Calculated properties

* Ce3ZnAlS7 (P63, no. 173): DFT (r2SCAN) shear modulus μ 28.9 GPa, Young's modulus 74.1 GPa, negative ratio of transverse to axial strain 0.28, mass density 4.48 g/cm^3, bulk modulus B 54.5 GPa, universal anisotropy factor AU 1.1